Calculated properties

formula & system & method & remark & Em of the Mo–vacancy complex on Ru sites, ∥ [2-1-10] [eV] & Em of the Mo–vacancy complex on Ru sites, ∥ [01-10] [eV] & Mo interstitial(cy) migration barrier along [2-1-10] [eV] & Mo interstitial(cy) migration barrier along [01-10] [eV] \\
\hline
Mo diffusion along the coincidence interface of Ru(0001) with β-Si3N4(0001) & matched at 25:3 surface cells, rotated by 30°, Si3N4 strained by 2.6% and 2.6% & RPBE & the same calculation in r2SCAN missed its lab check; an idealized interface & 2.41 & 2.41 & 2.95 & 2.95 \\